rhombohedral RbCrTe2 (space group R-3m) | r2SCANh (remark: the magnetic order is undecided) | magnetic moment per atom: 0.75 μ_B/atom